Relaxed structures from a DFT study of the etch step Cl(g) → Cl (on its neighbour Si), with none of the surface's bonds parted (the first reaction of Cl• near the Si-Si back bond of (*Si)2(*SiCl)SiCl; doped with As; As in place of a subsurface Si, two bonds from the site) on Si(100)-(2×1), with one Cl on each dimer atom

They can include metastable forms and reference structures, such as a clean host or a free molecule. Learned potentials proposed many of the starting structures, and made any amorphous part.

A slab (AsCl8H16Si55), relaxed in r2SCAN+rVV10 with the first 32 atoms held:
80
Lattice="10.8715 0 0 0 10.8715 0 0 0 22.5" pbc="T T F"
H 0.805 0.805 6.004
H 6.24 0.804 6
H 1.913 1.913 6.004
H 7.35 1.914 6
H 3.523 3.523 6.004
H 8.958 3.522 6
H 4.63 4.63 6.004
H 10.068 4.632 6
H 0.804 6.24 6
H 6.241 6.241 6.004
H 1.914 7.35 6
H 7.348 7.348 6.004
H 3.522 8.958 6
H 8.959 8.959 6.004
H 4.632 10.068 6
H 10.066 10.066 6.004
Si 0 0 6.927
Si 5.436 0 6.927
Si 2.718 2.718 6.927
Si 8.154 2.718 6.927
Si 0 5.436 6.927
Si 5.436 5.436 6.927
Si 2.718 8.154 6.927
Si 8.154 8.154 6.927
Si 4.077 1.359 8.286
Si 9.513 1.359 8.286
Si 1.359 4.077 8.286
Si 6.795 4.077 8.286
Si 4.077 6.795 8.286
Si 9.513 6.795 8.286
Si 1.359 9.513 8.286
Si 6.795 9.513 8.286
Si 8.136 0.019 9.64
Si 5.465 2.69 9.638
Si 10.852 2.735 9.64
Si 8.182 5.406 9.638
Si 2.69 5.465 9.637
Si 0.019 8.136 9.64
Si 5.406 8.182 9.637
Si 2.735 10.852 9.64
Si 1.35 1.35 10.925
Si 4.019 4.019 10.897
Si 6.853 6.853 10.897
Si 9.522 9.522 10.924
Si 6.796 1.354 11.071
Si 9.518 4.075 11.071
Si 1.354 6.796 11.071
Si 4.075 9.518 11.071
Si 0 0 12.238
Si 2.698 2.698 12.247
As 5.436 5.436 12.189
Si 8.173 8.173 12.247
Si 8.158 2.713 12.449
Si 2.714 8.158 12.449
Si 5.436 0 12.461
Si 0 5.436 12.461
Si 9.578 1.293 13.72
Si 4.003 1.414 13.707
Si 1.414 4.003 13.707
Si 6.741 4.131 13.727
Si 4.131 6.74 13.728
Si 9.458 6.868 13.706
Si 6.868 9.457 13.707
Si 1.294 9.578 13.72
Si 2.209 0.504 14.914
Si 0.504 2.209 14.914
Si 4.912 3.215 14.887
Si 3.215 4.911 14.887
Si 7.657 5.96 14.886
Si 5.96 7.657 14.887
Si 10.368 8.662 14.914
Si 8.662 10.367 14.914
Cl 2.72 0.013 16.848
Cl 0.015 2.719 16.849
Cl 5.466 2.73 16.81
Cl 8.141 5.407 16.81
Cl 2.731 5.464 16.811
Cl 5.405 8.141 16.81
Cl 10.857 8.152 16.848
Cl 8.152 10.858 16.848

A slab (AsCl8H16Si55), relaxed in r2SCAN+rVV10 with the first 32 atoms held:
80
Lattice="10.8715 0 0 0 10.8715 0 0 0 27.5" pbc="T T F"
H 0.805 0.805 6.004
H 6.24 0.804 6
H 1.913 1.913 6.004
H 7.35 1.914 6
H 3.523 3.523 6.004
H 8.958 3.522 6
H 4.63 4.63 6.004
H 10.068 4.632 6
H 0.804 6.24 6
H 6.241 6.241 6.004
H 1.914 7.35 6
H 7.348 7.348 6.004
H 3.522 8.958 6
H 8.959 8.959 6.004
H 4.632 10.068 6
H 10.066 10.066 6.004
Si 0 0 6.927
Si 5.436 0 6.927
Si 2.718 2.718 6.927
Si 8.154 2.718 6.927
Si 0 5.436 6.927
Si 5.436 5.436 6.927
Si 2.718 8.154 6.927
Si 8.154 8.154 6.927
Si 4.077 1.359 8.286
Si 9.513 1.359 8.286
Si 1.359 4.077 8.286
Si 6.795 4.077 8.286
Si 4.077 6.795 8.286
Si 9.513 6.795 8.286
Si 1.359 9.513 8.286
Si 6.795 9.513 8.286
Si 8.136 0.019 9.64
Si 5.465 2.69 9.637
Si 10.852 2.736 9.64
Si 8.182 5.407 9.637
Si 2.69 5.465 9.637
Si 0.019 8.136 9.64
Si 5.406 8.182 9.637
Si 2.735 10.852 9.64
Si 1.349 1.35 10.924
Si 4.018 4.018 10.896
Si 6.853 6.853 10.896
Si 9.522 9.522 10.924
Si 6.796 1.354 11.071
Si 9.517 4.075 11.071
Si 1.354 6.796 11.071
Si 4.075 9.518 11.071
Si 0 0 12.237
Si 2.697 2.698 12.246
As 5.435 5.436 12.188
Si 8.173 8.174 12.246
Si 8.158 2.713 12.449
Si 2.713 8.158 12.449
Si 5.435 0 12.46
Si 0 5.436 12.461
Si 9.578 1.293 13.72
Si 4.003 1.414 13.706
Si 1.414 4.003 13.706
Si 6.74 4.131 13.727
Si 4.13 6.74 13.727
Si 9.457 6.868 13.706
Si 6.868 9.458 13.706
Si 1.293 9.578 13.719
Si 2.209 0.504 14.914
Si 0.504 2.209 14.914
Si 4.911 3.214 14.886
Si 3.215 4.911 14.886
Si 7.657 5.96 14.886
Si 5.96 7.657 14.886
Si 10.367 8.662 14.914
Si 8.662 10.367 14.914
Cl 2.72 0.014 16.848
Cl 0.015 2.719 16.849
Cl 5.466 2.729 16.808
Cl 8.141 5.406 16.809
Cl 2.731 5.464 16.81
Cl 5.405 8.14 16.809
Cl 10.856 8.151 16.848
Cl 8.152 10.857 16.848

A slab (AsCl9H16Si55), relaxed in r2SCAN+rVV10 with the first 32 atoms held:
81
Lattice="10.8715 0 0 0 10.8715 0 0 0 27.5" pbc="T T F"
H 0.805 0.805 6.004
H 6.24 0.804 6
H 1.913 1.913 6.004
H 7.35 1.914 6
H 3.523 3.523 6.004
H 8.958 3.522 6
H 4.63 4.63 6.004
H 10.068 4.632 6
H 0.804 6.24 6
H 6.241 6.241 6.004
H 1.914 7.35 6
H 7.348 7.348 6.004
H 3.522 8.958 6
H 8.959 8.959 6.004
H 4.632 10.068 6
H 10.066 10.066 6.004
Si 0 0 6.927
Si 5.436 0 6.927
Si 2.718 2.718 6.927
Si 8.154 2.718 6.927
Si 0 5.436 6.927
Si 5.436 5.436 6.927
Si 2.718 8.154 6.927
Si 8.154 8.154 6.927
Si 4.077 1.359 8.286
Si 9.513 1.359 8.286
Si 1.359 4.077 8.286
Si 6.795 4.077 8.286
Si 4.077 6.795 8.286
Si 9.513 6.795 8.286
Si 1.359 9.513 8.286
Si 6.795 9.513 8.286
Si 8.134 0.02 9.643
Si 5.471 2.687 9.64
Si 10.852 2.738 9.643
Si 8.185 5.401 9.639
Si 2.687 5.471 9.64
Si 0.02 8.134 9.643
Si 5.4 8.185 9.639
Si 2.737 10.851 9.643
Si 1.355 1.354 10.925
Si 4.03 4.029 10.89
Si 6.841 6.843 10.889
Si 9.516 9.518 10.926
Si 6.796 1.351 11.082
Si 9.521 4.076 11.081
Si 1.351 6.795 11.082
Si 4.076 9.52 11.083
As 5.436 5.437 12.213
Si 0 0 12.251
Si 2.706 2.705 12.259
Si 8.164 8.166 12.259
Si 5.436 0 12.481
Si 8.159 2.713 12.464
Si 0 5.436 12.479
Si 2.712 8.159 12.465
Si 9.582 1.294 13.737
Si 4.006 1.417 13.73
Si 1.417 4.001 13.723
Si 9.455 6.871 13.723
Si 6.866 9.456 13.731
Si 1.29 9.578 13.737
Si 6.747 4.133 13.752
Si 4.125 6.74 13.754
Si 2.206 0.505 14.946
Si 4.913 3.222 14.93
Si 3.2 4.922 14.945
Si 7.672 5.95 14.944
Si 5.96 7.651 14.931
Si 8.666 10.367 14.947
Si 0.497 2.218 14.962
Si 10.376 8.653 14.962
Cl 5.472 2.748 16.842
Cl 2.658 5.447 16.834
Cl 8.209 5.421 16.834
Cl 5.405 8.128 16.843
Cl 2.721 0.006 16.866
Cl 0.025 2.771 16.862
Cl 10.846 8.093 16.861
Cl 8.153 10.865 16.868
Cl 0.019 5.425 18.83

A slab (AsCl9H16Si55), relaxed in r2SCAN+rVV10 with the first 32 atoms held:
81
Lattice="10.8715 0 0 0 10.8715 0 0 0 27.5" pbc="T T F"
H 0.805 0.805 6.004
H 6.24 0.804 6
H 1.913 1.913 6.004
H 7.35 1.914 6
H 3.523 3.523 6.004
H 8.958 3.522 6
H 4.63 4.63 6.004
H 10.068 4.632 6
H 0.804 6.24 6
H 6.241 6.241 6.004
H 1.914 7.35 6
H 7.348 7.348 6.004
H 3.522 8.958 6
H 8.959 8.959 6.004
H 4.632 10.068 6
H 10.066 10.066 6.004
Si 0 0 6.927
Si 5.436 0 6.927
Si 2.718 2.718 6.927
Si 8.154 2.718 6.927
Si 0 5.436 6.927
Si 5.436 5.436 6.927
Si 2.718 8.154 6.927
Si 8.154 8.154 6.927
Si 4.077 1.359 8.286
Si 9.513 1.359 8.286
Si 1.359 4.077 8.286
Si 6.795 4.077 8.286
Si 4.077 6.795 8.286
Si 9.513 6.795 8.286
Si 1.359 9.513 8.286
Si 6.795 9.513 8.286
Si 8.135 0.019 9.643
Si 5.471 2.686 9.639
Si 10.851 2.739 9.643
Si 8.184 5.401 9.64
Si 2.687 5.47 9.64
Si 0.02 8.133 9.644
Si 5.401 8.185 9.64
Si 2.736 10.852 9.643
Si 1.353 1.354 10.926
Si 4.031 4.03 10.891
Si 6.842 6.842 10.89
Si 9.515 9.517 10.926
Si 6.796 1.351 11.082
Si 9.521 4.076 11.081
Si 1.352 6.798 11.082
Si 4.075 9.519 11.081
Si 10.87 0 12.249
As 5.437 5.436 12.211
Si 2.705 2.707 12.261
Si 8.164 8.166 12.263
Si 8.159 2.712 12.463
Si 0.001 5.436 12.479
Si 2.713 8.159 12.466
Si 5.435 10.87 12.478
Si 9.579 1.292 13.739
Si 4.001 1.411 13.727
Si 1.419 4.009 13.729
Si 9.459 6.869 13.729
Si 6.862 9.454 13.731
Si 1.289 9.582 13.733
Si 6.744 4.127 13.75
Si 4.131 6.741 13.751
Si 0.508 2.211 14.946
Si 4.911 3.211 14.927
Si 3.209 4.92 14.945
Si 7.658 5.96 14.928
Si 5.95 7.664 14.949
Si 2.216 0.494 14.962
Si 10.374 8.657 14.961
Si 8.658 10.366 14.95
Cl 5.468 2.725 16.835
Cl 8.141 5.407 16.839
Cl 2.763 5.516 16.839
Cl 5.355 8.107 16.844
Cl 0.019 2.732 16.867
Cl 0.036 8.171 16.862
Cl 2.705 10.825 16.861
Cl 8.144 10.851 16.873
Cl 2.773 8.102 18.782

A slab (AsCl9H16Si55), relaxed in r2SCAN+rVV10 with the first 32 atoms held:
81
Lattice="10.8715 0 0 0 10.8715 0 0 0 27.5" pbc="T T F"
H 0.805 0.805 6.004
H 6.24 0.804 6
H 1.913 1.913 6.004
H 7.35 1.914 6
H 3.523 3.523 6.004
H 8.958 3.522 6
H 4.63 4.63 6.004
H 10.068 4.632 6
H 0.804 6.24 6
H 6.241 6.241 6.004
H 1.914 7.35 6
H 7.348 7.348 6.004
H 3.522 8.958 6
H 8.959 8.959 6.004
H 4.632 10.068 6
H 10.066 10.066 6.004
Si 0 0 6.927
Si 5.436 0 6.927
Si 2.718 2.718 6.927
Si 8.154 2.718 6.927
Si 0 5.436 6.927
Si 5.436 5.436 6.927
Si 2.718 8.154 6.927
Si 8.154 8.154 6.927
Si 4.077 1.359 8.286
Si 9.513 1.359 8.286
Si 1.359 4.077 8.286
Si 6.795 4.077 8.286
Si 4.077 6.795 8.286
Si 9.513 6.795 8.286
Si 1.359 9.513 8.286
Si 6.795 9.513 8.286
Si 8.134 0.021 9.643
Si 5.471 2.687 9.639
Si 10.851 2.738 9.643
Si 8.184 5.401 9.64
Si 2.687 5.47 9.64
Si 0.019 8.133 9.643
Si 5.4 8.185 9.639
Si 2.737 10.852 9.643
Si 1.355 1.355 10.923
Si 4.03 4.029 10.888
Si 6.841 6.843 10.889
Si 9.516 9.516 10.925
Si 6.795 1.351 11.083
Si 9.521 4.078 11.083
Si 1.349 6.794 11.083
Si 4.075 9.52 11.082
As 5.436 5.436 12.212
Si -0.001 -0.001 12.25
Si 2.705 2.705 12.258
Si 8.163 8.168 12.261
Si 8.159 2.713 12.465
Si 0 5.437 12.483
Si 2.711 8.158 12.464
Si 5.435 10.87 12.481
Si 9.581 1.295 13.736
Si 4.004 1.415 13.729
Si 1.416 4 13.724
Si 9.451 6.871 13.726
Si 6.864 9.456 13.732
Si 1.287 9.577 13.736
Si 6.747 4.133 13.754
Si 4.122 6.737 13.751
Si 2.205 0.503 14.944
Si 4.912 3.219 14.928
Si 3.199 4.921 14.946
Si 7.666 5.951 14.948
Si 5.954 7.651 14.93
Si 8.661 10.37 14.948
Si 0.495 2.217 14.962
Si 10.371 8.658 14.963
Cl 5.472 2.745 16.838
Cl 2.656 5.442 16.836
Cl 8.205 5.433 16.841
Cl 5.393 8.122 16.842
Cl 2.719 0.001 16.863
Cl 0.031 2.775 16.863
Cl 10.835 8.101 16.864
Cl 8.155 10.864 16.871
Cl 10.839 5.459 18.825
